With ωB97M-V/C-PCM//B3LYP-D4, we obtain for the aqueous cleavage of the Ga-O bond of Ga(OH)2(H2O)-OZn(OH)(H2O)2 (a cluster model of an oxide of In, Ga, Zn or Sn, such as IGZO or ITO) by HF2⁻ (3 further explicit waters, etchant at 1 mol/L, a path on which the metal first binds the new group) (remark: this method missed its lab check; the change with temperature is unreliable; the metal has fewer neighbors than in many solids, so may react far more easily than its film; the metal may hold too few waters; ωB97M-V's barriers on metals are below measured ones; forms with a further bridge, which can be much lower, were left out) a log10 of the pseudo-first-order Eyring rate constant per bond in s⁻¹ at 80 °C and 1 mol/L etchant of 9.2.

With ωB97M-V/SMD//B3LYP-D4 with no outer waters, we obtain for the aqueous conversion of [Zn(C6H5O7)(H2O)3]⁻ (octahedral, singlet, ligand bound by 1 alcohol OH and 2 carboxyl O, protonated at coordinated alcohol O) to [Zn(C6H5O7)(H2O)4]⁻ (octahedral, singlet, ligand bound by 1 alcohol OH and 1 carboxyl O, protonated at coordinated alcohol O) (balanced by liquid water; ligand, in any protonation state: citrate) (remark: not checked against measurements) a standard Gibbs energy change at 25 °C of 21.7 kJ mol⁻¹.

With DD-r2SCAN, we obtain for Zn on Si's site next to interstitial Ni in diamond cubic Si (Fd-3m) (net spin 2 μB at charge 0 and 1 μB at charge -1) (remark: the spin is unsure; such values missed their lab check) a FWHM at 0 K of the luminescence from electron capture by a centre of charge 0 of 0.09 eV and a FWHM at 0 K of the luminescence from hole capture by a centre of charge -1 of 0.09 eV.

Calculations on Mg in an interstitial position in AlN (aluminium nitride) (charge +2, no free-carrier scattering, 1e20 defects/cm³, averaged over directions) with r2SCAN + T-matrix and Boltzmann transport (remark: this method missed its lab check on dopants that give free carriers; the defect's scattering is probably a little low) yield a lattice thermal conductivity κ_L at 200 K of 309 W m-1 K-1, a lattice thermal conductivity κ_L at 400 K of 136 W m-1 K-1 and a lattice thermal conductivity κ_L at 600 K of 91.7 W m-1 K-1.